EV93 run on K2BaMnV2O8 (P-3m1), (11-20)-plane biaxial strain: -2% (remark: doubtful) finished: harmonic average of the effective mass of holes over crystal directions = 7.667 m_e
r2SCAN+D3(BJ) run on RbInAsH (P63mc) (remark: doubtful: it includes the strain energy of another functional's geometry) finished: formation energy = -0.47 eV/atom
r2SCAN meta-GGA run on MgNbCu4 (F-43m) finished: atomic volume = 13.7 Å3/atom
rev-vdW-DF2 run on HfMnTe4 (P-3m1) finished: formation energy = -0.49 eV/atom